RPBE on r2SCAN geometries gives dissolved Re in RhAl (space group Pm-3m) (rich limits set by the pure elements or spontaneous vacancies, ignoring other compounds) (remark: the same calculation in r2SCAN missed its lab check) an equilibrium activation energy Q for diffusion via Rh vacancies in the Rh-rich limit, measured from its lowest-energy site of 5.79 eV, an activation energy for Al-vacancy-mediated diffusion at equilibrium under Rh-rich conditions, referenced to the most stable site of 3.71 eV, an activation energy for Rh-vacancy-mediated diffusion at equilibrium under Al-rich conditions, referenced to the most stable site of 4.21 eV and an equilibrium activation energy Q for diffusion via Al vacancies in the Al-rich limit, measured from its lowest-energy site of 8.47 eV.